{"formula": "amorphous SiO2 with 4.1 OH per nm²", "case": "reaction O-H* + Si(OMe)4 → O-Si(OMe)3* + MeOH (first ligand exchange), 1.45 nm² cell", "xc": "r2SCAN+rVV10", "remark": "one patch of a glass that a learned potential made", "zero-point vibrational energy (ZPVE) correction to the barrier height, measured from the adsorbed state [eV]": -0.16, "zero-point correction to ETS, with the separated reactants as the zero of energy [eV]": -0.15, "ΔE_ZPE of adsorption, prior to reaction [eV]": 0.01, "change in the reaction energy on including ZPE, for separated reactants going to separated products [eV]": -0.05}
{"formula": "Si(100)-(2×1), with one Cl on each dimer atom", "case": "etch step (*Ge)2SiCl2 + HCl(g) → (*Ge)SiCl3 + *GeH (HCl breaking the Si-Ge back bond; once the site has reacted with 1 Cl2; Ge in place of three of the site's Si neighbours), 1.18 nm² cell", "xc": "r2SCAN+rVV10", "remark": "includes the strain of a crowded layer", "ΔZPE of activation from the adsorbed state [eV]": -0.04, "ZPE(TS) − ZPE(separated reactants) [eV]": -0.02, "zero-point vibrational energy correction to the adsorption energy before reaction [eV]": 0.02, "zero-point correction to ΔEr, infinitely separated reactants to product [eV]": 0.06}